Calculated properties

- ordered Mg0.5Zn0.5O [R3m, #160], point defect Y_Mg (site 1 of 2), on 1 of 8 sublattice sites: PBEsol substitution energy E_sub -0.46 eV
- TiTaNbC3 [P2/m, #10], point defect V_Ti⁰, 24 atoms per supercell: PBE N(E) within ~0.4 eV of E_F 0.277 states/eV per atom
- Ga3As2Sb(010) surface [Cc, #9], thickness t = 10.7 Å: BLYP (remark: doubtful: it includes the strain energy of another functional's geometry) surface energy per unit area 0.30 J m⁻²
- BaAl4(100) surface [I4/mmm, #139], thickness t = 9.0 Å: PBEsol+D3(BJ) workfunction 3.55 eV
- In3Ga2AlP6 [P3m1]: PET-MAD-S 1.6 (machine-learned potential) single-crystal elastic constant C44 33.69 GPa, Poisson's ratio (Voigt–Reuss–Hill average) 0.273, H_V (empirical estimate) 5.729 GPa
- wurtzite GaN [P63mc], neutral N vacancy, 36-atom cell, Ga-rich: PBE (remark: doubtful: it includes the strain energy of another functional's geometry) ΔE_f 2.57 eV
- RuIrCo3 [I4mm]: MACE-MPA-0 (machine-learned potential) formation energy from the elements 0.09 eV/atom
- 1T-hafnium(IV) sulfide, 2D sheet, 2-layer stack: rev-vdW-DF2 electron affinity χ 5.32 eV
- L12 lanthanum tristannide [Pm-3m, #221], point defect Ce_La, on 1 of 8 sublattice sites: r²SCAN lattice constant a 4.789 Å, mean distance between the dopant and its 12 nearest neighbours 3.351 Å, per-atom volume change ΔV/V_0 -0.800 %
- InCu3O2(0001) surface [R-3m, #166], thickness t = 6.5 Å: PBE+D3 valence band maximum below the vacuum level 4.83 eV
- tin(IV) oxide(0001) surface [P3121, #152], thickness t = 6.4 Å: HSE06@PBE valence band maximum below the vacuum level 9.38 eV [lab value: SnO2 (P42/mnm): ionisation energy 7.9 eV (valence band maximum relative to vacuum)]
- PbO [P4/nmm], sheet, 1 layer: rVV10 valence band maximum below the vacuum level 4.75 eV
- MnPBr [Pca21, #29]: PBE (remark: not the ground state) formation energy from the elements -0.14 eV/atom
- ordered WGe0.5Si1.5 [Fdd2, #43]: PBE N(E) within ~0.4 eV of E_F 0.154 states/eV per atom
- Sr4Hf2ZrSnO12 [P2/m, #10]: MACE-MPA-0 (machine-learned potential) mean atomic volume 14.0 Å³/atom
- ordered Zn0.5Cd0.5Ga2O4 [F-43m, #216]: LDA (remark: doubtful) directionally averaged hole effective mass (harmonic mean) 2.041 mₑ
- ordered In0.25Al0.75N(11-20) surface [P3m1, #156], thickness t = 8.0 Å: HSEsol theoretical E_gap 2.51 eV
- ordered Mg0.5Zn0.5Se(11-20) surface [R3m, #160], thickness t = 6.1 Å: HSE06@PBE electron affinity χ 3.24 eV
- CoCu3 [Cmcm], (001) surface, 7.0 Å film: PBE N(E) within ~0.2 eV of E_F 0.826 states/eV per atom, spin polarization near E_F -67.64 %, max. atomic spin moment m_s 1.732 Bohr magnetons
- NbWTe2Se2, 2D sheet: PBE (remark: doubtful: it includes the strain energy of another functional's geometry) mixing energy relative to isostructural NbWSe4 and NbWTe4 sheets 8.131 meV/atom
- rock salt lithium bromide(001) surface, thickness t = 8.3 Å: WC (remark: doubtful: it includes the strain energy of another functional's geometry) surface energy per unit area 0.15 J m⁻²
- PtPdSi [F-43m, #216], point defect Pd_Pt⁰, 24 atoms per supercell: PBE (remark: doubtful) N(E) within ~0.4 eV of E_F 0.398 states/eV per atom
- NbPt2(001) surface [Immm, #71], thickness t = 12.7 Å: PBEsol N(E) within ~0.2 eV of E_F 0.883 states/eV per atom
- tetragonal lithium metaborate, point defect H_i⁰, vs. pure elements, 32 atoms/cell: SevenNet-0+D3(BJ) (machine-learned potential) ΔE_f 2.91 eV